Q: What does rev-vdW-DF2 give for VMoN2 (space group P-6m2)?
A: The mean density of states in a window of roughly ±0.4 eV centred on E_F is 0.457 states/eV per atom.

Task: estimate the DFT-r2SCAN result for I at the Te position (I_{Te}) (site 2 of 3) in Sb₄Te₃ (space group C2/m) (1 in 18) (remark: doubtful: it includes the strain energy of another functional's geometry).
Answer: energy of substitution 0.1 eV

Q: What does DFT-r2SCAN give for a (11-20)-oriented MgYbGa₄ surface (space group P-6m2) (4.4 Å film)?
A: The mean density of states in a window of roughly ±0.2 eV centred on E_F is 0.778 states/eV per atom.

Q: What does PBEsol+DMFT give for LaCoIrGe₂ (space group I-4m2)?
A: The largest local d moment surviving at long times in the paramagnet is 0.277 Bohr magnetons, the largest instantaneous d-shell moment m_inst is 1.447 Bohr magnetons and the m*/m_band is 1.281.

Task: estimate the r²SCAN+D3(BJ)-ATM result for Bi at the Y position (Bi_{Y}) (site 1 of 2) in Y₆SiS₅ (space group C2/m) (1 in 18).
Answer: energy of substitution 4.1 eV

Task: estimate the PET-OMat-S (machine-learned potential) result for Si at the P position (Si_{P}) (site 1 of 2) in Ba₃In₂P₄ (space group C2/c) (1 in 16).
Answer: energy of substitution 1.8 eV

Q: What does SOGGA give for Ca₂MnI₆ (space group P-31m)?
A: The maximum spin magnetic moment on a single atom is 4.373 Bohr magnetons.

Q: What does rVV10 give for Pd₂P (space group Fm-3m)?
A: The mean density of states in a window of roughly ±0.2 eV centred on E_F is 0.701 states/eV per atom and the mean Fermi speed is 5.534 10⁵ m/s.

Task: estimate the DFT-HSE06 result for Bi at the Cd position (Bi_{Cd}) (site 2 of 3) in Cd₅SSe₄ (space group I-4m2) (1 in 15).
Answer: theoretical largest E_g near the Fermi energy 1.696 eV and theoretical energy of the lowest unoccupied state relative to the highest occupied state 0.000 eV

Task: estimate the DFT-r2SCAN result for CrAl (space group Fd-3m).
Answer: maximum spin magnetic moment on a single atom 2.967 Bohr magnetons

Q: What does DFT-r2SCAN give for a (1 0 1)-oriented NbSn₂ surface (space group I4/mcm) (8.6 Å film)?
A: The mean density of states in a window of roughly ±0.2 eV centred on E_F is 0.515 states/eV per atom.

Q: What does DFT-PBEsol give for Sb substituting for Bi in Sc4GeCBi (space group P21/m) (1 in 4)?
A: The mean density of states in a window of roughly ±0.4 eV centred on E_F is 0.600 states/eV per atom.

Q: What does DFT-PBEsol give for a (0 0 1)-oriented GdAg₂ surface (space group I4/mmm) (13.9 Å film)?
A: The theoretical energy gap is 0.0 eV.

Task: estimate the r²SCAN+rVV10 result for a (0 1 0)-oriented PtNi₃Si₄ surface (space group P2₁/m) (6.8 Å film) (remark: doubtful: it includes the strain energy of another functional's geometry).
Answer: surface energy 1.9 J/m²

Q: What does DFT-r2SCAN give for Rh₄PdPt₃O₈ (space group R-3m)?
A: The mean density of states in a window of roughly ±0.4 eV centred on E_F is 0.154 states/eV per atom and the formation energy referenced to the R-3m phases of RhPdO₂ and RhPtO₂ is 0.139 meV atom⁻¹.

Task: estimate the r²SCAN+SOC result for Cu at the Nb position (Cu_{Nb}) (site 2 of 2) in NbIr (space group Pmma) (1 in 12).
Answer: mean density of states in a window of roughly ±0.4 eV centred on E_F 0.758 states/eV per atom